orthorhombic ordered Hf$_{1.5}$Ti$_{1.5}$In (C222) was studied in HISS, where its highest phonon frequency at q = 0 for the cell used in the calculation equals 256.8 cm⁻¹ and its formation energy referenced to the I4/mmm phases of Ti$_3$In and Hf$_3$In equals 28.87 meV/atom.
tetragonal ordered ZrGeTe$_{0.5}$Se$_{0.5}$ (P4mm) was studied in r²SCAN, where its highest phonon frequency at q = 0 for the cell used in the calculation equals 245.4 cm⁻¹.
Within HSE, triclinic Cd3 Hg2 Se6 Zn1 (P1) is found to have a highest phonon frequency at q = 0 for the cell used in the calculation of 195.7 cm⁻¹ and a formation energy referenced to the Cc phases of HgZn$_2$Se$_3$ and HgCd$_2$Se$_3$ of 3.912 meV/atom.
orthorhombic Bi1 Mg2 Sb1 Sr1 (Cmcm) was studied in optB88-vdW, where its highest phonon frequency at q = 0 for the cell used in the calculation equals 311.2 cm⁻¹.
tetragonal Ag1 Au1 Ge1 Se4 Zn1 (I$\bar{4}$) was studied in GGA-PBEsol, where its highest phonon frequency at q = 0 for the cell used in the calculation equals 246.8 cm⁻¹.
orthorhombic Cu1 Ga1 Se1 Te1 (I2$_1$2$_1$2$_1$) was studied in HSEsol+SOC, where its highest phonon frequency at q = 0 for the cell used in the calculation equals 233.8 cm⁻¹.
orthorhombic Cd2 S1 Se1 Te1 Zn1 (Imm2) was studied in Stillinger-Weber (force field), where its highest phonon frequency at q = 0 for the cell used in the calculation equals 407.2 cm⁻¹ and its formation energy referenced to the I$\bar{4}$m2 phases of Cd$_2$ZnS$_2$Te and Cd$_2$ZnSe$_2$Te equals 4.712 meV/atom.
Within r²SCAN+D3(BJ), orthorhombic Mg2 O3 Zn1 (Immm) is found to have a highest phonon frequency at q = 0 for the cell used in the calculation of 577.0 cm⁻¹.
Within GFN1-xTB (tight binding), monoclinic C3 Ge2 (C2/m) is found to have a highest phonon frequency at q = 0 for the cell used in the calculation of 852.3 cm⁻¹.
Rb2Au2SeS (Amm2) was studied in HSE, where its highest phonon frequency at q = 0 for the cell used in the calculation equals 334.4 cm⁻¹.
Within r²SCAN, monoclinic ordered Zn$_{0.5}$Cd$_{0.5}$P$_2$ (Pc) is found to have a highest phonon frequency at q = 0 for the cell used in the calculation of 468.3 cm⁻¹ and a formation energy referenced to the Pna21 phases of CdP$_2$ and ZnP$_2$ of 16.43 meV/atom.
tetragonal ordered Cd$_{0.25}$Hg$_{0.75}$Te (I$\bar{4}$2m) was studied in Stillinger-Weber (force field), where its highest phonon frequency at q = 0 for the cell used in the calculation equals 187.0 cm⁻¹.
orthorhombic Ca4 O8 Si1 Ti1 (Cmmm) was studied in GGA-PBEsol, where its highest phonon frequency at q = 0 for the cell used in the calculation equals 883.5 cm⁻¹.
cubic Co3 Ge1 (Pm$\bar{3}$m) was studied in r²SCAN (remark: doubtful), where its highest phonon frequency at q = 0 for the cell used in the calculation equals 282.9 cm⁻¹.
Rb2NaInI3Cl (Pm) was studied in PET-MAD-S 1.6 (machine-learned potential), where its highest phonon frequency at q = 0 for the cell used in the calculation equals 152.1 cm⁻¹.
Within rVV10, triclinic S1 Se3 (P1) is found to have a highest phonon frequency at q = 0 for the cell used in the calculation of 378.9 cm⁻¹ and a mixing energy relative to S and Se in the C2221 structure of 15.45 meV/atom.
Within GGA-PBEsol, zinc-blende CdSe (F-43m) is found to have a highest phonon frequency at q = 0 for the cell used in the calculation of 166.7 cm⁻¹.
Within SevenNet-l3i5 (machine-learned potential), tetragonal Al2 Ru1 (P4/mmm) is found to have a highest phonon frequency at q = 0 for the cell used in the calculation of 397.2 cm⁻¹.
zircon-type TiSiO$_4$ was studied in GGA-PBEsol, where its highest phonon frequency at q = 0 for the cell used in the calculation equals 1017 cm⁻¹.
Within HSE, monoclinic Ag1 Al1 Au1 In1 S2 Se2 (C2) is found to have a highest phonon frequency at q = 0 for the cell used in the calculation of 397.0 cm⁻¹.
cubic perovskite BaTiO$_3$ was studied in r²SCAN, where its highest phonon frequency at q = 0 for the cell used in the calculation equals 749.0 cm⁻¹.
rhombohedral Cl6 Ga1 Os1 (R$\bar{3}$m) was studied in GGA-PBEsol (remark: not the ground state), where its highest phonon frequency at q = 0 for the cell used in the calculation equals 341.9 cm⁻¹ and its highest spin magnetic moment among all atomic sites equals 0.623 Bohr magnetons.
Within HSE, triclinic Al2 O3 S3 Si2 (P1) is found to have a highest phonon frequency at q = 0 for the cell used in the calculation of 878.5 cm⁻¹.
Within r²SCAN, cubic Ir3 Pt1 Sn8 (Pm$\bar{3}$m) is found to have a highest phonon frequency at q = 0 for the cell used in the calculation of 179.7 cm⁻¹.